{"formula": "ZrMoTiTe₆", "sg": "R3, rhombohedral", "xc": "r2SCAN+rVV10", "formation energy [eV per atom]": -0.7}
{"formula": "La2NiO2", "sg": "I4/mmm", "xc": "PBEsol+SOC", "remark": "doubtful: the cell's symmetry or starting geometry may have kept it from a lower structure", "density of states within about 0.2 eV of the Fermi level [states/eV per atom]": 0.565, "largest spin moment on one atom [μB]": 0.000}